DFT results

a single oxygen vacancy near the interface between (100)-oriented orthorhombic Hf0.5Zr0.5O2 and the amorphous SiO2 beneath it (site bonded to 1 Hf and 1 Zr, 0.4 Å on the orthorhombic Hf0.5Zr0.5O2 side of interface 2) was studied in TASK (remark: one site in one model; a metastable level in HSE06; the same calculation in HSE06 missed its lab check), where its transition level above valence band of orthorhombic Hf0.5Zr0.5O2 (+2/+1) equals 4.17 eV and its transition level above valence band of orthorhombic Hf0.5Zr0.5O2 (+1/0) equals 4.06 eV.